Calculated properties

Compound; Space group; System; Theory; Remark; Result
OH-terminated amorphous TiO2 (4.1 OH nm⁻²); -; reaction butanal → C4H7O* + H* (as an enolate), 1.46 nm² surface unit cell; optB88-vdW//r²SCAN+rVV10; "not checked against measurements; one patch of a glass that a learned potential made"; annealed-surface reaction energy, separated reactants to adsorbed products -0.61 eV
Ta(110) + 3.3 Br nm⁻² (terrace); -; etch step *TaBr3 + *Br → TaBr4(g) (the Ta is an adatom, and takes Br from the terrace), surface unit cell of 1.23 nm²; r²SCAN+rVV10; "not checked against measurements; a lower path may exist; the open-shell product is less sure; the saddle may be that of another motion"; overall energy barrier, desorption included (largest energy rise from any state to any later state) 5.75 eV
B2 on Al-terminated γ-TiAl(110); -; -; optB88-vdW//rev-vdW-DF2; the same calculation in rev-vdW-DF2 missed its lab check; E_f (vs. BH3(g), H2(g)) -1.52 eV
β-ZrF4(100); -; reaction Zr(CH3)4* → Zr vacancy + Zr(CH3)4(g) at a top Zr atom (originally bonded to 6 F), 1.54 nm² cell; HSE06-D3(BJ)//r²SCAN+rVV10; not checked against measurements; etch product desorption energy 1.96 eV
gas-phase reaction Al(CH3CH(CH3)O)(CH3)2 + Si(OOH)(OSiH3)3 → Al(OOSi(OSiH3)3)(CH3)2 + CH3CH(CH3)OH; -; "second reactant: a molecular model of a hydroperoxide; surface modeled: silica"; ωB97X-D3(BJ); -; "Al–O bond distance (reacting bond, first reactant) 1.70 Å; Al-O Mayer BO (reacting bond, reactant 1) 1.14; Hirshfeld charge of Al in the first reactant 0.61 e; length of the reacting H–O bond in the second reactant 0.97 Å; Mayer bond order of the second reactant's reacting hydrogen–oxygen bond 0.96"
HCOOH* → HCO* + OH* on Mo(111); -; -; rev-vdW-DF2; not checked against measurements; ΔE_rxn (species adsorbed separately) -0.77 eV
isolated system of one neutral oxygen atom and one neutral rhenium atom; -; lowest-lying state found, central collision (b = 0), energy in the centre-of-mass frame; scalar-relativistic LDA; not checked against measurements; "minimum internuclear distance at a collision energy of 300 eV 0.675 Å; minimum internuclear distance at a collision energy of 1000 eV 0.4791 Å; minimum internuclear distance at a collision energy of 3000 eV 0.3261 Å"
indium gallium zinc oxide; P2/m; complex formed by a Sn-for-In substitution and a N-for-O substitution (Sn_{In}–N_{O}), ordered cation distribution, stable (not metastable) configuration for each charge state; HSE06; not checked against measurements; "algebraically smallest eigenvalue of P_ij, the elastic dipole tensor, in the 0 charge state (positive if the crystal expands) -1.7 eV; intermediate eigenvalue of the elastic dipole tensor in charge state 0 (positive for lattice expansion) -1.6 eV; elastic dipole tensor, max. principal value (q = 0, > 0 for expansion) 1.2 eV"